Compound	Space group	Case	Theory	Remark	Result
Y3AlO6	Cmc21	Y interstitial (Y(i))	DD-RSH-CAM	-	Ec − ε(0/−) 0.90 eV
La2AlSi	P21/m	-	r²SCAN	-	average net Bader charge per La atom 1.22 e; average net Bader charge per Al atom -0.28 e; average net Bader charge per Si atom -2.15 e
BaGaSnH	P3m1	B substituting for Sn (BSn)	HSE	-	ε(0/−) − Ev 0.18 eV; Ec − ε(0/−) 0.64 eV
rhombohedral lanthanum aluminium oxide	R-3c	Sr substituting for La neighboring an Al monovacancy (SrLa–VAl)	HSE	the host may rearrange around Sr_La–v_Al(+1); a lower state of Sr_La–v_Al(+1) may be missing; a level of Sr_La–v_Al may be missing; shallow levels aren't counted	maximum stable charge 1 e
La3PtGe2	Pnma	-	r²SCAN	-	Vzz(Pt) 49.2 ×10²¹ V/m²; ηQ(Pt) 0.23
Ca2V3O8	C2/m	-	GW (G0W0 from r2SCAN)	-	calculated minimum direct energy gap 1.38 eV; calculated energy gap including spin-orbit interaction 1.21 eV
KRuIrO6	P312	-	r2SCAN shifted to the HSE06 gap	-	calculated E_onset − Eg 0.08 eV; α_direct at λ = 589 nm 35 per μm
CaY2Ir2	P4/mbm	recoil-free γ-ray resonance absorption by iridium-193	r²SCAN	-	quadrupolar splitting for Ir -0.76 mm/s; Vzz(Ir) -4.69 ×10²¹ V/m²; ηQ(Ir) 0.59
Sc4Mg3Fe	P4/mmm	-	r2SCAN with spin–orbit coupling	-	orbital moment of Fe for c-axis magnetisation 0.051 μB; orbital magnetic moment of iron with spins along the a axis 0.054 μB
3R-silver gallate	-	Ga interstitial (Ga(i))	r2SCAN with HSE06 band edges	further charges may be stable	ε(3+/2+) − Ev 0.36 eV
CrFeRuAl	Imm2	-	r2SCAN with spin–orbit coupling	-	orbital moment of Ru for c-axis magnetisation -0.002 μB; orbital moment of Al for c-axis magnetisation -0.001 μB
C	Fd-3m	P on C's site next to P on C's site	r²SCAN	-	energy of the lowest-lying structure found with net charge +2 and pair distance 2.52 Å, referenced to the closest pair -1.79 eV; energy of the lowest-lying structure found with net charge +2 and pair distance 2.95 Å, referenced to the closest pair -1.95 eV; energy of the lowest-lying structure found with net charge +2 and pair distance 3.56 Å, referenced to the closest pair -2.02 eV
zinc-blende InP	F-43m	O on P's site	HSE	-	ε(+/0) − Ev 1.08 eV; Ec − ε(+/0) 0.34 eV; ε(0/−) − Ev 1.41 eV; Ec − ε(0/−) 0.00 eV
BaEuMgAs2	Cmc21	-	r2SCAN+U	-	Curie-Weiss temperature θCW 3.6 K
MnAl2	C2/c	-	r2SCAN with spin–orbit coupling	-	Mn orbital moment for magnetization along the b axis 0.019 μB; mL(Mn) with the spin axis along [0.19 0 1] 0.018 μB
Ba(NO3)Cl	Pnma	Y substituting for Ba (YBa), in equilibrium with the phases into which the crystal would decompose	r2SCAN with HSE06 band edges	further charges may be stable	formation energy with the Fermi level at midgap 3.09 eV
La4Cu4O4Se3S	P4mm	-	GW (G0W0 from r2SCAN)	-	calculated energy gap including spin-orbit interaction 2.84 eV
Ca2SnN	P21/m	-	r²SCAN	-	distance between the nearest calcium and nitrogen atoms 2.39 Å; Sn–Sn nearest-neighbor distance 3.04 Å
Zn2OsCl8	P-1	-	r2SCAN+rVV10	-	me* 13.00 mₑ
TiVIr2	P4/mmm	recoil-free γ-ray resonance absorption by iridium-193	r²SCAN	-	quadrupolar splitting for Ir 2.56 mm/s; Vzz(Ir) 16.6 ×10²¹ V/m²
PtCu8Au2	Immm	-	r²SCAN	-	Vzz(Pt) -4.16 ×10²¹ V/m²; ηQ(Pt) 0.62; Vzz(Au) 9.78 ×10²¹ V/m²; ηQ(Au) 0.91; absolute value of the nuclear quadrupole coupling constant of gold 129 MHz; position of the highest-frequency peak in the gold NQR spectrum 73.0 MHz
FeNiRh4In2	P4/mmm	-	r²SCAN	-	Fermi-level DOS projected onto Fe 3d orbitals (per eV per Fe atom) 0.20; Fermi-level DOS projected onto Ni 3d orbitals (per eV per Ni atom) 0.43; Fermi-level DOS projected onto Rh 4d orbitals (per eV per Rh atom) 0.24; Fermi-level DOS projected onto In 5s orbitals (per eV per In atom) 0.019; Fermi-level DOS projected onto In 5p orbitals (per eV per In atom) 0.10
TiFe12	I4/mmm	-	r2SCAN with spin–orbit coupling	-	MCA constant -0.25 MJ/m³; magnetic anisotropy energy (MAE) -0.020 meV per magnetic atom
film of FeNi3 on 4H-SiC(000-1)	-	-	r²SCAN	-	areal energy density of the interface 0.93 J m⁻²